First-principles data

LDA run on Y,Si-codoped polar orthorhombic (Pca2_1) HfO2 with Y on 6.25% and Si on 3.12% of the cation sites and compensating vacancies on 1.56% of the O sites, fully relaxed Hf29Y2SiO63 supercell, one special quasi-random structure (remark: not checked against measurements) finished: Hill bulk modulus = 216 GPa, Hill shear modulus = 99 GPa
r²SCAN+rVV10 run on tetragonal HfO2 in P42/nmc with Y at 3.12% and Sc at 3.12% of the cation sites and O vacancies at 1.56% of the O sites for charge neutrality, fully relaxed Hf30YScO63 supercell, one special quasi-random structure (remark: not checked against measurements; the tetragonal cell is distorted, and is tetragonal only on average) finished: Hill bulk modulus = 178 GPa, Hill shear modulus = 64 GPa
r²SCAN+rVV10 run on tetragonal (P42/nmc) Hf0.5Zr0.5O2 doped with 6.25 at.% Ce (cation basis), fully relaxed Hf15Zr15Ce2O64 supercell, one special quasi-random structure (remark: not checked against measurements) finished: Hill bulk modulus = 197 GPa, Hill shear modulus = 72 GPa
r²SCAN+rVV10 run on polar orthorhombic (Pca21) ZrO2 with Ti on 18.8% of the cation sites, stress-free, one quasi-random Zr26Ti6O64 cell (remark: not checked against measurements; uncertain, as one strain is very soft) finished: Hill bulk modulus = 105 GPa, Hill shear modulus = 85 GPa